Calculated properties

Crystal	Symmetry	Case	Theory	Remark	Computed band gap [eV]
CdI2-type zirconium ditelluride	-	+1.5% uniaxial strain along [1-100]	DFT (LDA)	-	0.00
Ge5Si	I-4m2, No. 119	+1.6% biaxial strain in the (001) plane, other dimensions held	GFN1-xTB (tight binding)	doubtful: the gap is so narrow that the bands may be crossed or inverted	0.06